CaAuAs in P-6m2 (-1.2% uniaxial strain along [1-100]) was studied in HSE06, where its calculated E$_g$ equals 0.00 eV. lanthanum lutetium oxide in P3m1 (+0.75% uniaxial strain along [11-20]) was studied in HSE06@PBE, where its calculated E$_g$ equals 6.02 eV. Measurements on unstrained LaLuO3 (perovskite, Pnma) find an optical gap of 5.6 eV. Within HSE06, TiIrCuIn in F-43m (on the lattice of ZrIrCuIn) is found to have a calculated E$_g$ of 0.00 eV. Within PBEsol, NbMnRuGa in F-43m is found to have a calculated E$_g$ of 0.00 eV.